First-principles data

At the r2SCAN level, WCs2O4 (Pnma) shows a density of 5.19 g/cm³, an energy above competing phases of -139 meV/atom and a cohesive energy of 5.33 eV/atom.
According to rev-vdW-DF2, Zn7Sb16TeF64 (C2/m) has a formation energy of -2.3 eV per atom.
According to HSE06, Li3ThSnAs3 (R-3m) has a calculated band gap of 0.2 eV.
At the r2SCAN level, Ti2V5W5Cd6 (Pmm2) shows a formation energy of 0.0 eV per atom.
According to RPBE, the AlGa2Ni3 (0001) surface (P6/mmm) has an adsorption energy of CO by RPBE of -1.43 eV.
At the r2SCAN level, the Pt2Rh3Ni (103) surface (P4/mmm) shows a work function of 5.2 eV.
At the r²SCAN+rVV10 level, CuGaGeSiP4 (I-4) shows a volume of 19 Å³ per atom.
According to r2SCAN, Ti3Hf6Sc3AsTe23 (P3) has a magnetic moment of 0.0 μB per atom.
At the r2SCAN level, Al2Cd3Si3O12 garnet shows a bulk modulus of 181 GPa.
According to PBEsol, the Al3GeP2 (100) surface (I-4m2) has a work function of 4.7 eV.
At the r²SCAN+rVV10 level, LaPb2Cl2F5 (C2/m) shows a density of 7.01 g/cm³ and a cohesive energy of 4.77 eV/atom.
According to r2SCAN, Ru3Hf5 (P4/mmm) has a density of 13.78 g/cm³, an energy above competing phases of 45 meV/atom, a cohesive energy of 6.94 eV/atom and a states at Fermi level of 0.61 per eV per atom.